First-principles data

| Formula | Symmetry | System | Method | Remark | Result |
|---|---|---|---|---|---|
| Bi2TeO6 | Aea2, #41 | under biaxial strain of +1.5% in the (001) plane | DFT-LDA | - | calculated energy gap 1.14 eV |
| PtCu3 | Pm-3m | -1% biaxial strain in the (110) plane | DFT (PBEsol) | doubtful | mean Fermi speed 5.046 10⁵ m/s |
| MgTl2CdF6 (magnesium thallium cadmium fluoride) | P4/mmm, #123 | at 12 GPa | DFT (PBEsol) | - | electron effective mass m* 0.41 m_0 |
| Fr2TeCl6 | Fm-3m | - | LAK | - | formation enthalpy -1.55 eV per atom |